Calculated properties

RPBE//rev-vdW-DF2 predicts that the reaction H2O* → OH* + H* on Ru(10-15) precovered with 1.8 (Cp) per nm² (1.69 nm² cell) (remark: the clean surface's cell may differ in width) has a ΔE_TS relative to the clean surface (gas-phase reference for both) of 0.25 eV.
RPBE//rev-vdW-DF2 predicts that the reaction Ru(C6H6)(chd)* → Ru(cyclo[CCHCHCHCHCH])(chd)* + H* on Al-terminated RuAl(100) precovered with 1.2 chd per nm² (1.61 nm² cell, chd: 1,3-cyclohexadiene) (remark: the barrier may be too low, as DFT didn't follow the whole path) has a ΔE_TS relative to the clean surface (gas-phase reference for both) of 0.27 eV.
rev-vdW-DF2 gives the reaction HCOOH* → COOH* + H* on Rh(111) precovered with 1.9 acac per nm² (1.57 nm² cell, acac: acetylacetonate) (remark: this method missed its lab check on clean surfaces' barriers; the clean surface's value is doubtful; the clean surface's cell may differ in width) a ΔE_TS relative to the clean surface (gas-phase reference for both) of -0.13 eV.
rev-vdW-DF2 gives the reaction AlH3(N(CH3)3)* → AlH3* + N(CH3)3* on Mo(110) precovered with 14.3 Al per nm² (1.12 nm² cell) (remark: this method missed its lab check on clean surfaces' barriers; the clean surface was searched harder than the layer) a ΔE_TS relative to the clean surface (gas-phase reference for both) of 1.12 eV.
optB88-vdW//rev-vdW-DF2 predicts that SiHCl₃* → SiHCl₂* + Cl* on Si-terminated Mo₃Si(110) with 8.9 Cl nm⁻² preadsorbed (A = 1.35 nm²) (remark: the same calculation in rev-vdW-DF2 missed its lab check on clean surfaces' barriers; the saddle has no imaginary mode on a rigid slab; the surface itself rearranges; the layer rearranges into a higher form than its reference, and a lower one may exist; DFT didn't follow the whole path; the saddle is mainly another motion than the bond's breaking; it binds differently on the clean surface; the clean surface's value is doubtful) has a ΔE_TS relative to the clean surface (gas-phase reference for both) of 3.57 eV.
RPBE//rev-vdW-DF2 gives AlH(CH₃)₂* → AlH(CH₃)* + CH₃* on iPr-amd-precovered (1.2 nm⁻²) Al/Ni-terminated NiAl(110) (1.64 nm² cell, iPr-amd: N,N'-diisopropylacetamidinate) (remark: the clean surface's cell may differ in width) a ΔE_TS relative to the clean surface (gas-phase reference for both) of 0.52 eV.
r2SCAN+rVV10//rev-vdW-DF2 predicts that the reaction SiH3CH3* → SiH2CH3* + H* on Si-terminated IrSi(011) (axes b < a < c) precovered with 4.4 PF3 per nm² (A = 1.57 nm²) (remark: the same calculation in rev-vdW-DF2 missed its lab check on clean surfaces' barriers; the clean surface's value is doubtful) has a ΔE_TS relative to the clean surface (gas-phase reference for both) of 0.19 eV.
rev-vdW-DF2 gives the reaction CHC* → C2* + H* on Si-terminated NbSi2(10-12) precovered with 11.7 Si per nm² (1.53 nm² cell) (remark: this method missed its lab check on clean surfaces' barriers; the layer has a lower arrangement that the search missed; the barrier may be too high, as the path starts above the reactants' lowest state; the surface itself rearranges; a lower path, on which other bonds change too, may exist) a ΔE_TS relative to the clean surface (gas-phase reference for both) of 1.22 eV.
r2SCAN+rVV10//rev-vdW-DF2 predicts that the elementary step SiHCl₃(ads) → SiCl₃(ads) + H(ads) on CsCl-structured RuSi(110) terminated by both Ru and Si, at CO precoverage of 6.2 nm⁻² (A = 0.97 nm²) (remark: the same calculation in rev-vdW-DF2 missed its lab check on clean surfaces' barriers; the clean surface's value is doubtful; DFT didn't follow the whole path) has a ΔE_TS relative to the clean surface (gas-phase reference for both) of 0.09 eV.
RPBE//rev-vdW-DF2 gives the reaction Ni(CH2CHCH2)(Cp)* → Ni(CH2CCH2)(Cp)* + H* on Ni-terminated δ-Ni2Si(100) (axes b < a < c) precovered with 5.7 CH3 per nm² (A = 1.05 nm²) (remark: the layer rearranges into a higher form than its reference, and a lower one may exist; it binds differently on the clean surface) a ΔE_TS relative to the clean surface (gas-phase reference for both) of 1.14 eV.
r2SCAN+rVV10//rev-vdW-DF2 gives the reaction PtCl2(CO)2* + H* → PtCl(CO)2* + HCl* on Si-terminated PtSi(011) (axes b < a < c) precovered with 2.5 H per nm² (A = 1.58 nm²) (remark: the same calculation in rev-vdW-DF2 missed its lab check on clean surfaces' barriers; the barrier may be too high, as the path starts above the reactants' lowest state; the clean surface's value is doubtful) a ΔE_TS relative to the clean surface (gas-phase reference for both) of 0.02 eV.
optB88-vdW//rev-vdW-DF2 predicts that the reaction Co(tmeda)Cl2* → Co(CH3N(CH2)CH2CH2N(CH3)CH3)Cl2* + H* on Si-terminated CoSi2(111) precovered with 6.1 I per nm² (1.49 nm² cell, tmeda: tetramethylethylenediamine) (remark: the same calculation in rev-vdW-DF2 missed its lab check on clean surfaces' barriers; the layer rearranges into a higher form than its reference, and a lower one may exist; the search may have missed a lower arrangement of the layer; the barrier may be too low, as DFT didn't follow the whole path; the clean surface was searched harder than the layer; it binds differently on the clean surface) has a ΔE_TS relative to the clean surface (gas-phase reference for both) of 1.75 eV.
optB88-vdW//rev-vdW-DF2 gives the reaction Ir(MeCp)(cod)* → Ir(MeCp)* + cod* on Ir(111) precovered with 5.0 O per nm² (1.61 nm² cell, cod: 1,5-cyclooctadiene) (remark: the same calculation in rev-vdW-DF2 missed its lab check on clean surfaces' barriers; the barrier may be too high, as the path starts above the reactants' lowest state; DFT didn't follow the whole path; the clean surface's value is doubtful) a ΔE_TS relative to the clean surface (gas-phase reference for both) of 0.34 eV.
rev-vdW-DF2 predicts that the reaction Ti(N(CH3)2)3(Cp)* → Ti(CH3NCH2)(N(CH3)2)2(Cp)* + H* on Si-terminated C54-TiSi2(111) precovered with 3.3 N(CH3)2 per nm² (A = 1.82 nm²) (remark: this method missed its lab check on clean surfaces' barriers; the surface itself rearranges; it binds differently on the clean surface) has a ΔE_TS relative to the clean surface (gas-phase reference for both) of 0.87 eV.
RPBE//rev-vdW-DF2 gives the reaction Si3H8* → SiH3SiH2SiH2* + H* on Si-terminated tetragonal MoSi2(112) precovered with 3.6 (Cp) per nm² (1.65 nm² cell) (remark: the layer rearranges into a higher form than its reference, and a lower one may exist; the search may have missed a lower arrangement of the layer; the clean surface's cell may differ in width; it binds differently on the clean surface) a ΔE_TS relative to the clean surface (gas-phase reference for both) of 1.36 eV.
optB88-vdW//rev-vdW-DF2 predicts that the reaction AlH(CH₃)₂* → AlH(CH₃)* + CH₃* on the Al/Sc termination of Al₃Sc(111) precovered by N(CH₃)₂ at 4.3 per nm² (A = 1.16 nm²) (remark: the same calculation in rev-vdW-DF2 missed its lab check on clean surfaces' barriers; the barrier may be far too high, as the path may not begin at the reactant's lowest pose; the surface itself rearranges; it binds differently on the clean surface) has a ΔE_TS relative to the clean surface (gas-phase reference for both) of 1.01 eV.